Computed values

Within PET-OMAD-S (machine-learned potential), zinc blende InN is found to have a modulus of rigidity (Hill average) of 51.63 GPa, a Young's modulus (Voigt–Reuss–Hill average) of 136.8 GPa, a stiffness matrix element C11 of 169.7 GPa, a stiffness matrix element C12 of 110.9 GPa, a stiffness matrix element C44 of 75.23 GPa and a VRH Poisson's ratio of 0.325.

MnNiTe4 (P2/m) was studied in r²SCAN+rVV10, where its average volume per atom equals 24.5 A^3/atom.

ZrAg2In (P2/m) was studied in vdW-DF, where its average volume per atom equals 21.8 A^3/atom.

Within PET-MAD-S 1.6 (machine-learned potential), KLaBaF6 (P3) (remark: doubtful) is found to have an E_form of -4.12 eV atom⁻¹.

Within r²SCAN+rVV10, ZrPbO4 (I41md) is found to have a mh* (harmonic average over directions) of 1.849 m0.

FrBe2BO3F2 (R32) ((0001)-plane biaxial strain: +1%) was studied in DFT-r2SCAN, where its static relative permittivity equals 5.2.

Within DFT-r2SCAN, VCoSi (F-43m) is found to have an a-axis length of 5.381 Å, a ρ_calc of 5.881 g/cm^3 and a mean nearest-neighbour distance of 2.330 Å.

Mo3Ag (Immm) was studied in EAM (force field) (remark: doubtful: it relaxed to a cell whose proportions differ from the given one's by over 8%), where its bulk modulus B equals 199 GPa.